Relaxed structures from a DFT study of N on O's site next to interstitial H in Al2O3 (C2/m)

They can include metastable forms and reference structures, such as a clean host or a free molecule. Learned potentials proposed many of the starting structures, and made any amorphous part.

A periodic cell (Al76HNO113, charge -2), relaxed in DD-r2SCAN (33.2% exact exchange):
191
Lattice="1.3586 11.5454 -5.41 -10.3475 5.7727 -5.41 3.1359 7.2159 10.82" pbc="T T T"
Al -8.338 14.436 -9.218
Al -8.344 17.32 -9.214
O -7.987 11.577 -7.545
O -7.955 14.444 -7.525
O -7.947 17.32 -7.518
Al -5.147 12.912 -7.007
Al -5.141 15.843 -7.012
O -4.217 14.392 -6.732
Al -8.205 10.11 -6.384
Al -8.254 12.986 -6.386
Al -2.392 14.414 -6.4
Al -8.248 15.874 -6.394
O -0.592 11.541 -5.755
O -6.438 13.041 -5.787
O -6.426 15.881 -5.778
O -6.43 18.76 -5.771
N -6.47 10.141 -5.703
O -2.555 15.875 -5.051
O -8.47 8.591 -5.017
O -2.532 10.111 -5.028
O -8.469 11.632 -5.033
O -2.555 12.996 -5.05
O -8.415 14.457 -5.046
Al -6.612 8.712 -4.459
Al -6.597 5.794 -4.422
Al -0.751 10.112 -4.409
Al -6.602 11.493 -4.445
Al -0.746 12.987 -4.432
Al -6.587 14.412 -4.439
Al -6.584 17.309 -4.432
Al -6.597 20.2 -4.418
O 1.072 10.104 -4.085
O -4.758 11.566 -4.052
O 1.06 12.984 -4.062
O -4.76 14.438 -4.097
O -4.761 17.318 -4.101
O -4.768 8.641 -4.047
Al -3.834 7.211 -3.819
Al -3.859 10.1 -3.835
Al -3.831 12.994 -3.807
Al -3.831 15.876 -3.81
O -6.899 4.328 -3.294
O -6.92 7.216 -3.279
O -1.053 8.662 -3.287
O -1.062 11.555 -3.284
O -6.904 12.988 -3.302
O -1.064 14.437 -3.303
O -6.9 15.87 -3.302
O -6.895 18.748 -3.299
O -6.897 21.642 -3.293
O -6.977 10.102 -3.217
O -3.44 4.319 -2.113
O -3.435 7.204 -2.113
O -3.445 10.099 -2.122
O -3.434 12.992 -2.113
O -3.453 15.877 -2.116
O -3.445 18.766 -2.123
Al -0.648 5.784 -1.584
Al -6.507 7.207 -1.605
Al -0.666 8.674 -1.595
Al -6.51 10.092 -1.573
Al -0.655 11.557 -1.6
Al -6.508 12.979 -1.614
Al -0.654 14.443 -1.613
Al -6.504 15.867 -1.608
Al -0.653 17.331 -1.608
Al -6.522 18.75 -1.599
Al -6.51 21.636 -1.6
O 0.26 4.356 -1.263
O -5.579 5.756 -1.31
O 0.256 7.241 -1.305
O -5.577 8.648 -1.287
O 0.267 10.115 -1.307
O -5.58 11.541 -1.296
O 0.272 12.998 -1.314
O -5.576 14.424 -1.324
O 0.273 15.886 -1.317
O -5.576 17.312 -1.326
O -5.585 20.192 -1.321
Al -3.754 5.766 -0.991
Al -3.756 8.658 -1
Al -3.758 11.544 -0.999
Al 2.097 12.991 -0.978
Al -3.745 14.429 -0.983
Al -3.746 17.321 -0.985
Al -3.759 20.202 -0.985
O -1.93 2.89 -0.366
O -1.945 5.78 -0.357
O -1.947 8.665 -0.358
O -1.937 11.537 -0.367
O -7.794 12.985 -0.374
O -1.938 14.432 -0.405
O -1.941 17.324 -0.402
O -7.796 10.101 -0.343
O -3.913 12.973 0.35
O -3.917 18.773 0.344
O -3.916 7.216 0.364
O -3.916 10.101 0.364
O 1.948 11.539 0.364
O 1.941 14.427 0.373
O -3.917 15.871 0.375
O -3.922 21.642 0.364
Al -2.096 4.328 0.978
Al -2.11 7.218 0.99
Al -2.103 10.099 0.993
Al -7.953 11.542 0.988
Al -2.069 12.959 0.957
Al -2.095 15.871 1.012
Al -2.072 18.778 0.973
O -0.287 4.332 1.346
O -0.299 7.227 1.334
O -6.128 8.661 1.317
O -0.273 10.097 1.317
O -6.126 11.543 1.315
O -0.238 12.962 1.287
O -6.127 14.41 1.273
O -0.252 15.87 1.306
O -6.126 17.331 1.274
O -0.237 18.775 1.284
O -6.129 20.212 1.3
Al 0.642 2.882 1.623
Al 0.642 5.781 1.61
Al -5.198 7.218 1.597
Al 0.659 8.654 1.6
Al -5.196 10.103 1.602
Al 0.674 11.53 1.605
Al -5.185 12.985 1.598
Al 0.654 14.42 1.614
Al -5.231 15.871 1.591
Al 0.656 17.319 1.616
Al -5.195 18.768 1.587
O -2.322 14.346 2.025
O -2.335 17.377 2.039
O -2.422 5.774 2.112
O -2.425 8.663 2.119
O -2.405 11.533 2.111
O -2.4 20.213 2.107
O 1.032 2.887 3.318
O 1.032 5.783 3.307
O 1.047 8.668 3.296
O -4.814 10.101 3.298
O 1.05 11.551 3.302
O -4.816 12.985 3.296
O 1.137 14.411 3.285
O -5.055 15.856 3.296
O 1.147 17.324 3.284
O 1.073 20.195 3.296
H -2.994 15.832 3.425
Al -2.012 8.689 3.81
Al -2.013 11.61 3.811
Al -2.086 14.587 3.776
Al -2.105 17.154 3.811
O -1.087 7.237 4.087
O -1.089 10.138 4.094
O -6.952 11.536 4.095
O -1.104 13.064 4.084
O -6.981 14.386 4.133
O -0.905 15.86 4.137
O -1.072 18.691 4.06
Al 0.736 4.335 4.432
Al 0.737 7.221 4.427
Al 0.738 10.114 4.426
Al -5.12 11.55 4.432
Al 0.713 13.013 4.423
Al 0.81 15.873 4.416
Al 0.711 18.733 4.417
Al -5.138 14.431 4.455
O -3.295 8.667 5.041
O 2.559 10.101 5.038
O -3.301 11.53 5.046
O 2.557 12.974 5.054
O -3.332 14.348 5.098
O 2.575 15.868 5.062
O 0.58 5.774 5.777
O 0.591 8.671 5.772
O 0.582 11.541 5.779
O -5.301 12.947 5.783
O 0.615 14.405 5.796
Al 2.404 8.656 6.392
Al -3.454 10.109 6.398
Al 2.4 11.551 6.396
Al 2.398 14.424 6.412
O -1.622 10.099 6.723
O -1.626 12.979 6.738
Al -0.685 8.663 7.017
Al -0.7 11.543 7.013
O 2.085 7.214 7.514
O 2.118 10.102 7.529
O 2.097 12.983 7.539
Al 2.442 7.196 9.22
Al 2.53 10.103 9.231

A periodic cell (Al76HNO113, charge +2), relaxed in r2SCAN:
191
Lattice="1.3651 11.64 -5.4524 -10.4439 5.82 -5.4524 3.1743 7.275 10.9047" pbc="T T T"
Al -8.414 14.584 -9.289
Al -8.409 17.477 -9.284
O -8.033 11.591 -7.671
O -8.003 14.547 -7.584
O -7.997 17.457 -7.575
Al -5.197 13.115 -7.068
Al -5.213 16.015 -7.056
O -4.23 11.676 -6.777
O -4.265 14.565 -6.776
Al -8.354 10.192 -6.451
Al -8.328 13.096 -6.464
Al -2.422 14.561 -6.448
Al -8.328 16.005 -6.441
O -6.503 10.195 -5.828
O -0.58 11.65 -5.816
O -6.502 13.08 -5.836
O -6.494 16.001 -5.792
O -6.493 18.912 -5.793
O -8.494 8.746 -5.125
O -2.584 10.195 -5.09
O -8.491 11.644 -5.122
O -2.574 13.103 -5.092
O -8.477 14.556 -5.076
O -2.586 16.008 -5.082
Al -6.674 5.834 -4.453
Al -6.668 8.737 -4.452
Al -6.661 11.65 -4.451
Al -0.745 13.102 -4.455
Al -6.651 17.458 -4.455
Al -0.75 10.198 -4.447
Al -6.65 14.555 -4.449
Al -6.644 20.364 -4.445
O -4.827 8.75 -4.139
O 1.091 10.208 -4.125
O -4.815 11.632 -4.143
O 1.096 13.107 -4.13
O -4.813 14.544 -4.122
O -4.821 17.453 -4.101
Al -3.872 13.087 -3.855
Al -3.899 7.287 -3.839
Al -3.863 10.187 -3.828
Al -3.88 16.001 -3.838
O -6.986 4.379 -3.313
O -6.988 7.29 -3.323
O -1.077 8.74 -3.316
O -6.991 10.195 -3.327
O -1.069 11.65 -3.318
O -6.97 13.103 -3.319
O -1.071 14.558 -3.323
O -6.925 16.037 -3.268
O -6.922 18.876 -3.266
O -6.966 21.813 -3.309
O -3.476 4.374 -2.139
O -3.476 7.273 -2.137
O -3.466 10.181 -2.129
O -3.482 13.093 -2.143
O -3.568 16.043 -2.097
O -3.567 18.871 -2.093
Al -0.673 5.826 -1.617
Al -6.579 7.279 -1.611
Al -0.666 8.731 -1.61
Al -6.572 10.18 -1.618
Al -0.66 11.633 -1.613
Al -6.571 13.076 -1.609
Al -0.63 14.532 -1.633
Al -6.644 15.939 -1.563
Al -0.62 17.449 -1.616
Al -6.645 18.981 -1.561
Al -6.564 21.845 -1.603
O 0.275 4.371 -1.367
O -5.64 5.827 -1.317
O 0.281 7.273 -1.339
O -5.633 8.729 -1.329
O 0.28 10.181 -1.321
O -5.627 11.632 -1.329
O 0.289 13.08 -1.323
O -5.64 14.545 -1.295
O 0.29 15.988 -1.309
O -5.639 20.373 -1.289
Al -3.798 5.823 -0.997
Al -3.792 8.725 -0.998
Al -3.787 11.628 -1.004
Al 2.124 13.089 -0.99
Al -3.789 14.521 -1.012
Al -3.791 20.394 -1.004
Al -3.685 17.457 -0.925
O -5.78 17.46 -0.776
O -1.954 2.921 -0.371
O -1.96 5.82 -0.367
O -1.96 8.722 -0.365
O -7.857 10.178 -0.361
O -1.958 11.639 -0.368
O -7.871 13.088 -0.371
O -1.942 14.544 -0.401
O -1.907 17.455 -0.322
O -3.954 7.266 0.371
O -3.948 10.18 0.36
O 1.964 11.635 0.385
O -3.941 13.101 0.357
O 1.968 14.536 0.383
O -3.877 16.001 0.39
O -3.878 18.914 0.394
O -3.945 21.821 0.367
N -6.125 17.46 0.793
Al -2.051 15.905 0.927
Al -2.059 19.011 0.938
Al -2.115 4.367 0.99
Al -2.121 7.267 0.99
Al -2.124 10.171 0.99
Al -8.017 11.628 0.998
Al -2.115 13.059 0.993
O -0.27 4.368 1.311
O -0.281 7.269 1.315
O -6.175 8.72 1.339
O -0.288 10.18 1.322
O -6.18 11.623 1.321
O -0.281 13.096 1.318
O -6.197 14.502 1.295
O -0.278 16.02 1.347
O -6.196 20.421 1.302
O -0.286 18.898 1.357
Al -5.26 15.938 1.525
Al -5.26 18.984 1.53
Al 0.672 2.917 1.608
Al 0.667 5.822 1.601
Al -5.244 7.264 1.618
Al 0.652 8.725 1.601
Al -5.236 10.175 1.606
Al 0.651 11.635 1.609
Al -5.237 13.066 1.604
Al 0.665 14.546 1.612
Al 0.699 17.461 1.619
O -2.44 5.814 2.146
O -2.453 8.714 2.128
O -2.448 11.628 2.128
O -2.415 14.546 2.115
O -2.417 20.378 2.126
O -2.471 17.462 2.236
H -3.433 17.446 2.377
O -4.858 16.067 3.229
O 1.075 2.904 3.32
O 1.063 5.815 3.312
O 1.046 8.723 3.309
O -4.843 10.185 3.318
O 1.041 11.641 3.319
O -4.83 13.108 3.309
O 1.059 14.554 3.316
O 1.072 17.466 3.327
O 1.085 20.387 3.315
Al -2.019 8.727 3.818
Al -2.053 11.639 3.835
Al -2.037 14.55 3.83
Al -1.927 17.472 4.009
O -1.089 7.275 4.141
O -1.113 10.187 4.122
O -6.986 11.651 4.13
O -1.117 13.094 4.122
O -6.987 14.565 4.105
O -1.066 15.987 4.128
Al 0.754 7.268 4.448
Al 0.704 10.173 4.435
Al 0.703 13.106 4.441
Al -5.158 14.561 4.437
Al 0.77 4.357 4.453
Al -5.154 11.655 4.452
Al 0.774 16.005 4.462
Al 0.788 18.935 4.459
O -3.316 8.729 5.061
O 2.495 10.145 5.064
O -3.335 11.646 5.09
O 2.497 13.133 5.069
O -3.338 14.583 5.062
O 2.581 16.014 5.089
O 0.598 5.809 5.814
O 0.567 8.714 5.824
O 0.545 11.643 5.815
O -5.316 13.11 5.81
O 0.572 14.564 5.827
Al 2.393 8.707 6.446
Al 2.33 11.642 6.39
Al -3.491 10.22 6.456
Al 2.395 14.573 6.454
O -1.658 10.184 6.775
O -1.666 13.11 6.772
Al -0.712 8.735 7.072
Al -0.741 11.65 7.069
O 2.098 7.265 7.587
O 2.166 10.206 7.557
O 2.167 13.076 7.562
Al 2.518 7.284 9.291
Al 2.502 10.191 9.282

A periodic cell (Al76HNO113), relaxed in r2SCAN:
191
Lattice="1.3651 11.64 -5.4524 -10.4439 5.82 -5.4524 3.1743 7.275 10.9047" pbc="T T T"
Al -8.417 14.549 -9.29
Al -8.423 17.46 -9.29
O -8.012 11.636 -7.582
O -8.014 14.54 -7.582
O -8.018 17.433 -7.585
Al -5.207 13.09 -7.063
Al -5.206 15.996 -7.062
O -4.268 11.636 -6.776
O -4.267 14.543 -6.777
Al -8.328 10.18 -6.453
Al -2.427 14.546 -6.456
Al -8.33 13.089 -6.445
Al -8.329 15.994 -6.448
O -6.496 10.182 -5.812
O -0.603 11.632 -5.826
O -6.498 13.09 -5.814
O -6.496 15.998 -5.815
O -6.477 18.902 -5.808
O -8.493 8.729 -5.106
O -2.585 10.181 -5.089
O -8.488 11.632 -5.08
O -2.589 13.092 -5.09
O -8.488 14.546 -5.085
O -2.586 16.002 -5.089
Al -6.655 5.821 -4.45
Al -6.643 8.73 -4.464
Al -0.753 10.18 -4.457
Al -0.772 13.085 -4.464
Al -6.655 14.55 -4.454
Al -6.651 17.461 -4.453
Al -6.655 11.639 -4.45
Al -6.656 20.372 -4.448
O 1.056 13.069 -4.171
O -4.806 8.731 -4.131
O 1.086 10.181 -4.128
O -4.813 11.64 -4.126
O -4.814 14.551 -4.127
O -4.81 17.461 -4.124
Al -3.874 7.274 -3.841
Al -3.872 10.186 -3.839
Al -3.877 13.096 -3.838
Al -3.876 16.005 -3.839
O -6.969 4.365 -3.317
O -6.946 7.281 -3.304
O -1.069 8.726 -3.319
O -6.946 10.18 -3.304
O -1.078 11.633 -3.32
O -6.968 13.095 -3.317
O -1.067 14.548 -3.326
O -6.969 16.006 -3.319
O -6.966 18.914 -3.314
O -6.966 21.83 -3.314
H -8.322 8.732 -2.338
N -9.319 8.73 -2.183
O -3.472 4.361 -2.137
O -3.48 7.276 -2.132
O -3.476 10.188 -2.13
O -3.466 13.101 -2.133
O -3.469 16.007 -2.133
O -3.472 18.918 -2.128
Al -0.666 5.816 -1.612
Al -6.533 7.26 -1.592
Al -0.664 8.726 -1.612
Al -6.532 10.204 -1.591
Al -0.662 11.639 -1.615
Al -6.568 13.106 -1.609
Al -0.669 14.55 -1.616
Al -6.567 16.01 -1.612
Al -0.665 17.46 -1.615
Al -6.566 18.918 -1.608
Al -6.566 21.828 -1.607
O 0.273 4.359 -1.335
O -5.618 5.8 -1.318
O 0.273 7.27 -1.322
O -5.622 8.732 -1.311
O 0.272 10.181 -1.322
O -5.615 11.662 -1.316
O 0.275 13.097 -1.333
O -5.627 14.557 -1.324
O 0.274 16.003 -1.334
O -5.627 17.463 -1.322
O -5.629 20.373 -1.319
Al -3.783 5.817 -1.001
Al -3.781 8.732 -0.992
Al -3.777 11.648 -0.994
Al 2.117 13.077 -0.996
Al -3.786 14.554 -0.996
Al -3.787 17.462 -0.996
Al -3.789 20.372 -0.993
O -1.966 2.907 -0.376
O -1.966 5.825 -0.373
O -1.957 8.731 -0.365
O -7.842 10.201 -0.356
O -1.953 11.642 -0.365
O -7.86 13.102 -0.364
O -1.956 14.552 -0.365
O -1.956 17.461 -0.365
O -3.949 7.277 0.366
O -3.945 10.189 0.368
O 1.959 11.638 0.366
O -3.942 13.1 0.367
O 1.965 14.551 0.386
O -3.945 16.007 0.364
O -3.947 18.915 0.368
O -3.948 21.827 0.37
Al -2.137 4.37 0.99
Al -2.119 7.277 0.998
Al -2.115 10.188 0.999
Al -8.015 11.641 1
Al -2.112 13.098 0.998
Al -2.114 16.006 0.997
Al -2.115 18.915 0.998
O -0.309 4.388 1.28
O -0.279 7.277 1.322
O -6.176 8.733 1.331
O -0.274 10.187 1.324
O -6.173 11.644 1.329
O -0.273 13.096 1.322
O -6.177 14.551 1.323
O -0.274 16.004 1.321
O -6.179 17.46 1.323
O -0.275 18.913 1.323
O -6.18 20.368 1.327
Al 0.592 2.909 1.525
Al 0.655 5.818 1.614
Al -5.238 7.277 1.617
Al 0.661 8.73 1.612
Al -5.237 10.187 1.618
Al 0.665 11.641 1.612
Al -5.235 13.098 1.614
Al 0.666 14.55 1.615
Al -5.239 16.006 1.608
Al 0.664 17.458 1.609
Al -5.24 18.914 1.614
O -2.442 5.824 2.132
O -2.433 8.733 2.133
O -2.431 11.643 2.133
O -2.43 14.551 2.133
O -2.431 17.46 2.133
O -2.432 20.369 2.134
O 1.06 5.846 3.319
O 1.064 8.737 3.319
O -4.837 10.188 3.325
O 1.065 11.643 3.319
O -4.835 13.098 3.323
O 1.063 14.549 3.323
O -4.829 16.005 3.313
O 1.062 17.455 3.317
O 1.062 20.365 3.316
Al -2.033 8.732 3.841
Al -2.032 11.641 3.842
Al -2.03 14.549 3.841
Al -2.031 17.457 3.84
O -1.096 7.277 4.129
O -1.094 10.187 4.128
O -6.994 11.645 4.133
O -1.093 13.095 4.13
O -6.996 14.554 4.118
O -1.093 16.003 4.129
Al 0.747 18.909 4.449
Al 0.751 4.383 4.456
Al 0.748 7.285 4.454
Al 0.749 10.189 4.454
Al -5.154 11.643 4.46
Al 0.75 13.095 4.455
Al -5.154 14.553 4.451
Al 0.749 16.003 4.456
O -3.323 8.732 5.09
O 2.583 10.187 5.084
O -3.323 11.643 5.091
O 2.583 13.095 5.088
O -3.321 14.552 5.092
O 2.582 16.003 5.088
O 0.593 5.822 5.817
O 0.59 8.731 5.815
O 0.591 11.641 5.815
O -5.312 13.103 5.826
O 0.592 14.548 5.818
Al 2.425 8.729 6.446
Al 2.424 11.641 6.445
Al 2.423 14.548 6.45
Al -3.482 10.185 6.451
O -1.64 10.184 6.775
O -1.638 13.094 6.777
Al -0.702 8.729 7.061
Al -0.701 11.639 7.062
O 2.108 7.276 7.584
O 2.103 10.184 7.575
O 2.106 13.093 7.585
Al 2.508 7.277 9.293
Al 2.5 10.184 9.28

A periodic cell (Al76HNO113, charge -2), relaxed in r2SCAN:
191
Lattice="1.3651 11.64 -5.4524 -10.4439 5.82 -5.4524 3.1743 7.275 10.9047" pbc="T T T"
Al -8.423 14.554 -9.29
Al -8.429 17.461 -9.286
O -8.063 11.672 -7.604
O -8.034 14.562 -7.585
O -8.025 17.462 -7.578
Al -5.197 13.019 -7.061
Al -5.191 15.974 -7.066
O -4.26 14.511 -6.784
Al -2.42 14.533 -6.452
Al -8.281 10.193 -6.435
Al -8.333 13.092 -6.438
Al -8.328 16.004 -6.446
O -0.604 11.636 -5.801
O -6.501 13.148 -5.833
O -6.489 16.011 -5.824
O -6.493 18.913 -5.816
N -6.535 10.224 -5.746
O -8.549 8.661 -5.057
O -2.558 10.195 -5.067
O -8.548 11.728 -5.073
O -2.582 13.103 -5.089
O -8.494 14.576 -5.085
O -2.581 16.005 -5.09
Al -6.659 5.843 -4.454
Al -6.674 8.785 -4.493
Al -6.663 11.586 -4.479
Al -0.757 13.093 -4.465
Al -6.649 14.529 -4.472
Al -6.646 17.451 -4.465
Al -6.66 20.365 -4.451
Al -0.762 10.195 -4.442
O -4.813 8.713 -4.08
O 1.076 10.186 -4.118
O -4.803 11.659 -4.085
O 1.065 13.09 -4.095
O -4.806 14.556 -4.13
O -4.807 17.46 -4.134
Al -3.896 10.183 -3.864
Al -3.872 7.27 -3.85
Al -3.87 13.099 -3.837
Al -3.871 16.006 -3.841
O -6.963 4.363 -3.319
O -6.983 7.277 -3.303
O -1.066 8.732 -3.312
O -1.074 11.649 -3.309
O -6.966 13.094 -3.328
O -1.075 14.555 -3.328
O -6.963 16 -3.327
O -6.959 18.901 -3.324
O -6.961 21.82 -3.318
O -7.041 10.185 -3.241
O -3.473 4.354 -2.13
O -3.468 7.264 -2.131
O -3.477 10.182 -2.139
O -3.468 13.098 -2.131
O -3.486 16.007 -2.134
O -3.478 18.92 -2.141
Al -0.653 5.83 -1.596
Al -6.564 7.267 -1.617
Al -0.672 8.745 -1.607
Al -6.567 10.175 -1.585
Al -0.661 11.652 -1.612
Al -6.566 13.085 -1.627
Al -0.66 14.561 -1.626
Al -6.561 15.997 -1.621
Al -0.659 17.473 -1.62
Al -6.579 18.904 -1.611
Al -6.567 21.814 -1.612
O 0.264 4.39 -1.274
O -5.629 5.804 -1.32
O 0.258 7.3 -1.315
O -5.627 8.719 -1.296
O 0.268 10.197 -1.316
O -5.63 11.635 -1.306
O 0.273 13.104 -1.323
O -5.626 14.542 -1.334
O 0.274 16.016 -1.326
O -5.626 17.454 -1.336
O -5.636 20.357 -1.33
Al -3.788 5.813 -1.001
Al -3.79 8.729 -1.009
Al -3.793 11.639 -1.008
Al 2.114 13.097 -0.988
Al -3.78 14.547 -0.993
Al -3.78 17.463 -0.995
Al -3.794 20.367 -0.994
O -1.948 2.914 -0.37
O -1.962 5.827 -0.361
O -1.965 8.736 -0.361
O -1.955 11.632 -0.37
O -7.863 13.091 -0.377
O -1.957 14.55 -0.409
O -1.959 17.466 -0.406
O -7.866 10.183 -0.346
O -3.951 18.927 0.347
O -3.95 7.276 0.367
O -3.949 10.184 0.368
O 1.966 11.634 0.367
O -3.946 13.08 0.353
O 1.959 14.545 0.376
O -3.951 16.001 0.377
O -3.956 21.819 0.367
Al -2.113 4.364 0.987
Al -2.127 7.277 1
Al -2.12 10.182 1.003
Al -8.021 11.637 0.998
Al -2.087 13.066 0.966
Al -2.113 16.002 1.022
Al -2.09 18.932 0.984
O -0.3 7.287 1.343
O -6.181 8.731 1.327
O -0.274 10.18 1.327
O -6.178 11.638 1.325
O -0.24 13.069 1.297
O -6.18 14.529 1.283
O -0.254 16 1.316
O -6.178 17.473 1.285
O -0.239 18.928 1.295
O -6.182 20.377 1.31
O -0.288 4.367 1.355
Al 0.647 2.905 1.634
Al 0.648 5.829 1.621
Al -5.244 7.277 1.609
Al 0.664 8.725 1.612
Al -5.241 10.185 1.615
Al 0.68 11.625 1.617
Al -5.23 13.091 1.61
Al 0.661 14.538 1.627
Al -5.276 16.001 1.603
Al 0.662 17.461 1.628
Al -5.24 18.922 1.599
O -2.342 14.465 2.042
O -2.44 5.821 2.129
O -2.444 8.735 2.137
O -2.423 11.628 2.128
O -2.355 17.518 2.057
O -2.419 20.378 2.125
O 1.044 2.911 3.342
O 1.043 5.83 3.331
O 1.059 8.738 3.321
O -4.853 10.183 3.323
O 1.061 11.646 3.327
O -4.856 13.091 3.321
O 1.15 14.529 3.31
O -5.091 15.985 3.321
O 1.159 17.467 3.309
O 1.084 20.361 3.321
H -3.013 15.962 3.458
Al -2.025 8.76 3.841
Al -2.025 11.705 3.842
Al -2.099 14.708 3.806
Al -2.122 17.294 3.844
O -1.093 7.296 4.12
O -1.094 10.221 4.127
O -7.009 11.63 4.127
O -1.11 13.172 4.116
O -1.079 18.845 4.094
O -7.037 14.505 4.164
O -0.907 15.991 4.172
Al 0.821 16.003 4.448
Al 0.72 18.887 4.45
Al 0.746 4.37 4.465
Al 0.748 7.28 4.459
Al 0.748 10.196 4.459
Al -5.161 11.645 4.465
Al 0.723 13.12 4.455
Al -5.178 14.549 4.488
O -3.32 8.738 5.08
O 2.586 10.183 5.077
O -3.325 11.625 5.085
O 2.584 13.08 5.093
O -3.356 14.465 5.138
O 2.602 15.998 5.101
O 0.592 5.821 5.822
O 0.602 8.741 5.817
O 0.593 11.635 5.824
O -5.341 13.053 5.829
O 0.627 14.522 5.843
Al 2.432 8.727 6.444
Al -3.478 10.192 6.45
Al 2.428 11.646 6.447
Al 2.425 14.542 6.464
O -1.63 10.182 6.775
O -1.633 13.085 6.79
Al -0.686 8.734 7.071
Al -0.7 11.638 7.068
O 2.112 7.273 7.574
O 2.143 10.185 7.588
O 2.124 13.089 7.599
Al 2.475 7.255 9.293
Al 2.561 10.186 9.303
